{"compound": "HfNbO4", "space_group": "P21/c", "method": "DFT-PBEsol", "enthalpy of formation [eV per atom]": -3.07}